DFT results

Ti2Pd5 (space group C2/c), (001) surface, 7.1 Å film; HSE06; calculated Eg 0.00 eV